[r²SCAN] BaVH6 (R-3): density of electronic states g(E) within roughly 0.2 eV on either side of the Fermi level = 0.106 states/eV per atom, spin polarisation near the Fermi level = 85.07 %, highest spin moment of any atom = 0.814 μ_B
[r²SCAN] PbAu₂Ag (Cmc2₁), -1.5% biaxial strain in the (100) plane (remark: doubtful): density of electronic states g(E) within roughly 0.2 eV on either side of the Fermi level = 0.368 states/eV per atom
[GGA-PBEsol] Sr3Al2Ge2 (Immm), -0.75% biaxial strain in the (100) plane: density of electronic states g(E) within roughly 0.2 eV on either side of the Fermi level = 0.300 states/eV per atom, ΔE vs. the undeformed cell = 1.012 meV atom⁻¹, ⟨σ∥⟩ (tension positive) = -0.734 GPa
[GGA-PBEsol] TaPdF₆ (Fm3̄m) (remark: doubtful: the average over energy may be far from the value at the Fermi level itself, and can even change the other way): density of electronic states g(E) within roughly 0.2 eV on either side of the Fermi level = 1.037 states/eV per atom
[r2SCAN+SOC] PdO2F (C2221), -1.5% biaxial strain in the (010) plane: density of electronic states g(E) within roughly 0.2 eV on either side of the Fermi level = 0.455 states/eV per atom, ΔE vs. the undeformed cell = 2.661 meV atom⁻¹, ⟨σ∥⟩ (tension positive) = -2.566 GPa
[SCAN+rVV10] Co₃WSi₅ (I4̄m2): density of electronic states g(E) within roughly 0.2 eV on either side of the Fermi level = 0.260 states/eV per atom
[vdW-DF3-opt1] Ta3Ag2 (I4/mmm): density of electronic states g(E) within roughly 0.2 eV on either side of the Fermi level = 0.621 states/eV per atom
[HSE] Ru2Ni3Al3Si2 (Amm2): density of electronic states g(E) within roughly 0.2 eV on either side of the Fermi level = 0.186 states/eV per atom
[GGA-PBEsol] PdNi₂Pt₄Fe (Pm), on the lattice of FeCo4Ni2Pd: density of electronic states g(E) within roughly 0.2 eV on either side of the Fermi level = 1.122 states/eV per atom, spin polarisation near the Fermi level = -15.69 %, highest spin moment of any atom = 2.321 μ_B
[GGA-PBEsol] RuTiPb₂O₆ (P4/mmm): density of electronic states g(E) within roughly 0.2 eV on either side of the Fermi level = 0.376 states/eV per atom, spin polarisation near the Fermi level = 7.24 %, highest spin moment of any atom = 0.135 μ_B
[r²SCAN] In₄NPSb₂ (R3m), +3% biaxial strain in the (0001) plane: density of electronic states g(E) within roughly 0.2 eV on either side of the Fermi level = 0.119 states/eV per atom, ΔE vs. the undeformed cell = 13.81 meV atom⁻¹, ⟨σ∥⟩ (tension positive) = 2.664 GPa
[HSE] TiZr₂CN₂ (P3m1): density of electronic states g(E) within roughly 0.2 eV on either side of the Fermi level = 0.240 states/eV per atom
[rVV10] GaAg₃Sr₄ (Pmm2): density of electronic states g(E) within roughly 0.2 eV on either side of the Fermi level = 0.635 states/eV per atom
[GGA-PBEsol] B2 cobalt monosilicide, +0.8% uniaxial strain along [001]: density of electronic states g(E) within roughly 0.2 eV on either side of the Fermi level = 0.882 states/eV per atom, mean Fermi speed = 2.495 10⁵ m/s, spin polarisation near the Fermi level = -53.09 %, highest spin moment of any atom = 0.470 μ_B, ΔE vs. the undeformed cell = -0.539 meV atom⁻¹, uniaxial stress σ (positive in tension) = -1.159 GPa
[r2SCAN+rVV10] InNi₂CoSb (P3m1): density of electronic states g(E) within roughly 0.2 eV on either side of the Fermi level = 0.724 states/eV per atom
[r²SCAN] Ti4MoGeSi2 (Imm2), +1.2% biaxial strain in the (001) plane: density of electronic states g(E) within roughly 0.2 eV on either side of the Fermi level = 0.577 states/eV per atom, ΔE vs. the undeformed cell = 2.365 meV atom⁻¹, ⟨σ∥⟩ (tension positive) = 2.054 GPa
[DFT-LDA] RhPtW₆ (P4/mmm): density of electronic states g(E) within roughly 0.2 eV on either side of the Fermi level = 0.909 states/eV per atom
[GGA-PBEsol] Ru₂VTi₃Si₄ (Amm2), -1.5% uniaxial strain along [010]: density of electronic states g(E) within roughly 0.2 eV on either side of the Fermi level = 0.720 states/eV per atom, spin polarisation near the Fermi level = 12.64 %, highest spin moment of any atom = 0.495 μ_B, ΔE vs. the undeformed cell = 2.918 meV atom⁻¹, uniaxial stress σ (positive in tension) = -4.427 GPa
[r²SCAN] Ir₃Hf (Pm3̄m): density of electronic states g(E) within roughly 0.2 eV on either side of the Fermi level = 0.663 states/eV per atom, mean Fermi speed = 5.067 10⁵ m/s, modulus of rigidity (Hill average) = 168.9 GPa, Hill-averaged Young's modulus = 426.7 GPa, elastic modulus C11 = 449.0 GPa, elastic modulus C12 = 226.1 GPa
[PBEsol+D3] Ge₃S₄Te₂ (P3m1): density of electronic states g(E) within roughly 0.2 eV on either side of the Fermi level = 0.484 states/eV per atom
[HSE] Pd₂Pt₂Ba₂As₃ (I4̄m2), on the lattice of Ba2Pt2Pd2P3 (remark: doubtful): density of electronic states g(E) within roughly 0.2 eV on either side of the Fermi level = 0.266 states/eV per atom
[HSE12s] V₅Ta₄ (P3̄m1), on the lattice of Ta4Nb5: density of electronic states g(E) within roughly 0.2 eV on either side of the Fermi level = 0.607 states/eV per atom, spin polarisation near the Fermi level = -55.82 %, highest spin moment of any atom = 2.369 μ_B
[GGA-PBEsol] Pd₂TaMg (Cmmm): density of electronic states g(E) within roughly 0.2 eV on either side of the Fermi level = 0.646 states/eV per atom
[PBEsol+SOC] Al₄Nb₂Sc (I4/mmm), on the lattice of LuNb2Al4: density of electronic states g(E) within roughly 0.2 eV on either side of the Fermi level = 0.491 states/eV per atom